Within PBEsol, TaV5C4 (C2/m) (remark: without LO-TO splitting) is found to have a highest-frequency Γ mode without LO–TO splitting of 792 cm-1.
GaNbO4 (110) (I4_1md) (9.3 Å slab) was studied in HSEsol, where its CBM depth below vacuum equals 5.0 eV.
Within PBEsol, Cu-site Zn (site 2 of 2) in Rb2Cu2TiTe4 (C222) (substituted fraction x = 1/8) (remark: doubtful: the moment doesn't fit the electron count, so bands are partly filled on this k-mesh) is found to have a total spin magnetic moment of the cell of 0.547 Bohr magnetons and a max. atomic spin moment ms of 0.189 Bohr magnetons.
When undoped GaSb (phase not stated) is measured, the band gap is 0.67 eV (near room temperature). Within HSE06, a neutral vacant Ga site in GaSb (R-3m) (28 atoms/cell) is found to have a calculated widest gap in the density of states around EF of 0.226 eV and a calculated energy separation between the highest filled and lowest empty states of 0.000 eV.